Calculated properties

DFT-PBE predicts that a two-dimensional crystal of CaI2 has an effective mass of electrons of 0.67 m_0.

DFT-PBEsol gives InGaAl6N8 (Pm) (+1.2% uniaxial strain along [010]) a volume of 11 Å3/atom.

AM05 gives CoPtAgAl (No. 216) (remark: doubtful) a density of states N(E) averaged over approximately E_F ± 0.2 eV of 0.660 states/eV per atom and a maximum site-projected spin moment of 0.278 μB.

DFT-PBEsol predicts that Cd2SSe (No. 160) (-3% biaxial strain in (0001), no Poisson relaxation) (remark: without LO-TO splitting) has a highest Γ-point phonon frequency of 290 cm⁻¹.